Calculated properties

rhombohedral Pb₂SeTe (R-3m, rhombohedral), (11-20) face, t_film = 8.9 Å by DFT-PBE => ionization potential (IP) 4.70 eV
rhombohedral thallium(I) oxide (R-3m, rhombohedral), nanosheet, thickness of 3 layers by r2SCAN+rVV10 => ionization potential (IP) 4.96 eV
hexagonal Ge₃Si (P6₃mc, hexagonal), (10-10) face, 6.9 Å slab, dangling bonds saturated with H by DFT (LDA) => ionization potential (IP) 4.62 eV
rhombohedral Al₂TeSe (R3m, rhombohedral), nanosheet, thickness of 4 layers by PBE+D3(BJ) (remark: doubtful) => ionization potential (IP) 5.28 eV
HfSSe, nanosheet by revTPSS (remark: doubtful) => ionization potential (IP) 5.93 eV
pyrite-type HAlO₂, (001) face, t_film = 11.9 Å by DFT-PBE => ionization potential (IP) 6.96 eV
monoclinic TiHfS₂Se₂ (Pm, monoclinic), nanosheet, 1-layer-thick film by DFT-PBE => ionization potential (IP) 5.47 eV
rhombohedral BiNaAsBr (R3m, rhombohedral), nanosheet, 1-layer-thick film by HSEsol (remark: doubtful) => ionization potential (IP) 4.62 eV
SnSSe (P3m1), sheet, 2 layers by HSE06@PBE => ionization potential (IP) 6.72 eV
As2Sb2SeS5, sheet by HSE06@PBE (remark: doubtful) => ionization potential (IP) 5.34 eV
SrCd2As2 (P-3m1), (10-11) surface, 3.4 Å film by HSE06@PBE => ionization potential (IP) 4.24 eV
rhombohedral SnPbSTe (R3m, rhombohedral), (11-20) face, t_film = 8.8 Å by HSE06@PBE => ionization potential (IP) 4.86 eV
monoclinic Mo₂S₃Se (Cm, monoclinic), nanosheet, 1-layer-thick film by DFT (LDA) (remark: doubtful) => ionization potential (IP) 5.83 eV
LaNbO4 (I41/a), (001) surface, 11.7 Å film by DFT-PBEsol => ionization potential (IP) 6.71 eV
Hf2N2O (C2/c), (001) surface, 9.6 Å film by DFT (LDA) => ionization potential (IP) 2.98 eV
zinc-blende boron nitride, (110) face, t_film = 19.1 Å by HSE06@PBE => ionization potential (IP) 7.62 eV